Computed values

Formula; Case; Functional; Remark; Result
reaction Ru(PhEt)(chd)* → Ru(cyclo[CH2CHCHCHCHCH])(PhEt)* + H* on Ru(0001) precovered with 7.5 O per nm²; 1.59 nm² cell, PhEt: ethylbenzene, chd: 1,3-cyclohexadiene; harmonic transition-state theory on r²SCAN+rVV10//rev-vdW-DF2; "the same calculation in rev-vdW-DF2 missed its lab check on clean surfaces' barriers; may be too fast, as any rise to the separated fragments isn't counted"; "log10 kf(200 °C) in s⁻¹ 7.8; log10 kf(300 °C) in s⁻¹ 8.8; log10 kf(400 °C) in s⁻¹ 9.5"
the reaction MoO2(acac)* → MoO(acac)* + O* on Mo(111); acac: acetylacetonate; harmonic transition-state theory on r²SCAN+rVV10//rev-vdW-DF2; the same calculation in rev-vdW-DF2 missed its lab check on barriers; "log10 kf(200 °C) in s⁻¹ 3.6; log10 kf(300 °C) in s⁻¹ 5.2; log10 kf(400 °C) in s⁻¹ 6.3; log10 kb (s⁻¹ per site, unit coverages) at 300 °C 4.2"